nitrogen substituting for oxygen in amorphous gallium zinc oxide with Ga:Zn = 2:1, at an O site originally bonded to Ga at 1.89 Å, Ga at 1.93 Å, Ga at 1.96 Å / DD-PBE0 (remark: a learned potential made the glass; not checked against measurements, and a related check on crystals missed; a single hole may be bound too weakly; one site in one model; includes a lasting rearrangement of the glass) / effective correlation energy U: -0.32 eV
gaseous CH2CCFCF2 / ωB97M-V//ωB97X-D3(BJ) (remark: not checked against measurements) / adiabatic ionization energy: 7.42 eV
MoO2Cl2 adsorbed on H-terminated Si(111), with one H on each top Si atom, coverage 0.87 per nm², reacted: split into MoOCl2 (on H and Si) and O (on Si), 1 Mo-O bond opened / RPBE-D3//r2SCAN+rVV10 (remark: not checked against measurements; other products may be lower) / reactive adsorption energy from the gas (negative if exothermic): 0.05 eV
gaseous ScCl2Br⁻, doublet, anion of: bromodichloroscandium / ωB97X-D3(BJ) / Hirshfeld charge on the Sc atom: 0.18 e / Hirshfeld charge on each Cl atom: -0.39 e / Hirshfeld charge on the Br atom: -0.39 e / Hirshfeld spin population on the Sc atom: 0.95 / Hirshfeld spin population on each Cl atom: 0.02 / Hirshfeld spin population on the Br atom: 0.02
dissociation of adsorbed SiCl2I2 into adsorbed SiCl2I and I on the Co/Si-terminated CoSi(100) surface / optB88-vdW//rev-vdW-DF2 (remark: the same calculation in rev-vdW-DF2 missed its lab check; an adsorbed state has a lower form, perhaps behind a barrier) / activation barrier from the adsorbed reactant: 0.11 eV
reaction Sc(acac)3(g) + 6 Al(CH3CH(CH2)CH3)3(g) → Al3Sc(s) + 3 Al(CH3CH(CH2)CH3)2(acac)(g) + 6 CH3CH(CH3)CH3(g) + 6 CH3C(CH2)CH3(g), acac: acetylacetonate / ωB97M-V with measured sublimation enthalpies and rev-vdW-DF2's formation energy of the solid (remark: this method missed its lab check) / reaction enthalpy at 298 K: -1.53 eV
F⁻ formation from gaseous RuF3(OH) by electron-induced ion-pair dissociation, leaving RuF2(OH)⁺ / ωB97M-V//ωB97X-D3(BJ) (remark: not checked against measurements; a ground state's spin is unsure) / thermochemical threshold energy at 0 K: 9.77 eV
HBr/Ta(110), clean surface, coverage 0.81 per nm², intact / rev-vdW-DF2 (remark: at best metastable, as a reacted form is lower in r2SCAN+rVV10) / shortest bond from adsorbate Br to surface Ta: 2.82 Å
Mg-Zr co-doped wurtzite GaN with 16.7% Mg and 16.7% Zr on the cation sites, (0001) film at -2% biaxial strain, one quasi-random Ga32Mg8Zr8N48 cell, single domain / DFT (PBEsol) (remark: the same calculation in r2SCAN+rVV10 missed its lab check) / piezoelectric constant d33,f of a clamped film (along its normal): 4.35 pm/V
a-InGaZnO (In:Ga:Zn = 1:1:4), Zn atom (bonded to 4 O; to 5 O without the defect; 2.07 Å from the defect) at an O vacancy holding one H (charge -1; as H on metal; the missing O was bonded to 1 Ga and 2 Zn; nearest metals Zn at 1.6 Å, Zn at 1.7 Å, Zn at 2.1 Å, Zn at 2.2 Å and Zn at 3.3 Å) / LAK on r2SCAN geometries (remark: such values missed their lab check; a learned potential made the glass; it may ionize in a larger cell; metals trap two of the electrons, and in HSE06 such forms are almost never as stable as charge +1; includes a lasting rearrangement of the glass) / quadrupole coupling C_Q of ⁶⁷Zn: 33.6 MHz
gas-phase dissociation SnH(NMe2)2 → SnH(NMe2) + NMe2 / B2GP-PLYP-D3(BJ)//ωB97X-D3(BJ) (remark: not checked against measurements) / bond dissociation energy at 0 K: 0.97 eV
gas-phase reaction Zr(N(CH3)2)4 + SiH(NH2)3 → ZrH(N(CH3)2)3 + Si(NH2)3(N(CH3)2), second reactant: a molecular model of a hydride on nitride; surface modeled: silicon nitride / transition-state theory with Eckart tunneling on ωB97M-V//ωB97X-D3(BJ) (remark: not checked against measurements; another of the model's groups binds in the highest saddle, which may lie too low; overstated, as the saddle lies below the reactants) / log10 of the rate constant in cm³ molecule⁻¹ s⁻¹ (100 °C, high-pressure limit): -13.1 / log10 of the rate constant in cm³ molecule⁻¹ s⁻¹ (200 °C, high-pressure limit): -13.6 / log10 of the rate constant in cm³ molecule⁻¹ s⁻¹ (300 °C, high-pressure limit): -14.2 / log10 of the rate constant in cm³ molecule⁻¹ s⁻¹ (400 °C, high-pressure limit): -14.6
rhombohedral GeTe, Y dopant on a Ge site (Y_Ge) / DD-RSH-CAM / distance from the Y atom to its nearest neighbour, Te (charge +1): 3.05 Å / displacement of the Y atom from the lattice site (charge +1): 0.33 Å
reaction CH* → C* + H* on Si-terminated tetragonal MoSi2(112) / RPBE//rev-vdW-DF2 (remark: not checked against measurements; the surface itself rearranges) / reaction energy (each species adsorbed separately): 0.94 eV
SiN(C(CH3)(NCH3))(CH3) adsorbed on Si-terminated MnP-type RhSi(011) (axes b < a < c) / rev-vdW-DF2 (remark: this method missed its lab check) / formation energy (against CH4(g), NH3(g), SiH4(g) and H2(g)): 1.91 eV
SiHF3_ads → SiF3_ads + H_ads on silicon-terminated TiSi2(111) with the C54 structure / r2SCAN+rVV10//rev-vdW-DF2 (remark: the same calculation in rev-vdW-DF2 missed its lab check; a pose with a barely broken bond is lower; DFT didn't follow the whole path) / activation barrier from the adsorbed reactant: 0.21 eV